Computed values

When the La(Al)-H(i) associate in sapphire (aluminium oxide) (charge 0, spin 1/2, about C1 symmetry, nucleus: H with 2 Al at 1.90 to 2.02 Å, 6 O at 1.97 to 2.15 Å and 1 La at 2.82 Å, part of the defect and with the most spin) is calculated with r²SCAN on HSE06 geometries (remark: this charge is never the stable one), the isotropic component of the ¹H hyperfine tensor is 1429 MHz, the ¹H anisotropic hyperfine constant b (A∥ = a + 2b) is 7.40 MHz and the local spin population from Voronoi analysis is 0.652 electrons.
We ran rev-vdW-DF2 on an ordered monolayer of the phosphonic acid C11H23O3P (R-PO(OH)2 → RPO3H* + H*, R = undec-10-enyl, H* on a surface anion) on bare AlN(10-10) (remark: not checked against measurements; a small difference, which magnifies errors; at one density or more, protons moved, so the layer isn't quite the equation's product; at one density or more, the molecules pull a cation off the surface, and may etch it) and found that its incremental reaction energy per added molecule (3.24 → 4.32 nm⁻², negative if exothermic) is -3.7 eV.
We ran harmonic transition-state theory on rev-vdW-DF2 on the reaction H2O2* → 2 OH* on Rh(111) precovered with 1.3 hfac per nm² (1.57 nm² cell, hfac: hexafluoroacetylacetonate) (remark: this method missed its lab check on clean surfaces' barriers; an adsorbed state may be short-lived; the saddle is mainly another motion than the bond's breaking) and found that its lg(k_fwd/s⁻¹) at 200 °C is 11.9, its lg(k_fwd/s⁻¹) at 300 °C is 11.9 and its lg(k_fwd/s⁻¹) at 400 °C is 11.9.
When the reaction Ge-Se + H2 → Ge-H + H-Se of one molecule with one Ge-Se bond in GeSe glass (at one 2.52 Å bond picked as typical, with the attacked Ge bonded to 3 Se, and the leaving Se to 2 Ge at an angle of 109° to the bond, at the transition state) is calculated with r²SCAN+rVV10 (remark: a learned potential made the glass; the attacked bond doesn't fully break), the net atomic charge on the attacked Ge (Bader) is 0.75 e, the net atomic charge of the leaving Se from Bader analysis is -0.46 e, the Bader charge of the molecule-derived attacking H is -0.30 e and the q_Bader(transferred H) is 0.10 e.
We ran RPBE//rev-vdW-DF2 on the reaction HI* → H* + I* on Ir(111) precovered with 1.9 (MeCp) per nm² (1.61 nm² cell) (remark: not checked against measurements) and found that its reaction energy with each species adsorbed separately is -1.67 eV.
We ran DFT (r2SCAN) on Cl on Si's site near Si on Hf's site in HfSi2 (space group Cmcm) (remark: not checked against measurements) and found that its formation energy relative to that of off-center Cl on Hf's site is -0.28 eV.
We ran DD-PBE0 on HSE06 geometries on the Al(Si)-Ga(Si) associate in α-quartz silicon(IV) oxide (space group P3221) (charge -1, spin 1/2, about C1 symmetry, nucleus: Si with 4 O at 1.58 to 1.63 Å, 3.67 Å from the atom with the most spin) (remark: the isotropic part lacks core polarization) and found that its isotropic hyperfine constant a(²⁹Si) is 0.77 MHz and its anisotropic HF interaction constant b for ²⁹Si (defined by A∥ = a + 2b) is -0.29 MHz.
We ran RPBE//rev-vdW-DF2 on the reaction Ru(tmm)(CO)3* → Ru(CO)3* + tmm* on Ru(0001) precovered with 7.5 CO per nm² (1.59 nm² cell, tmm: trimethylenemethane) (remark: a lower path may have been missed; only an estimate, as no saddle converged) and found that its TS energy vs. gas-phase reactant is 2.72 eV.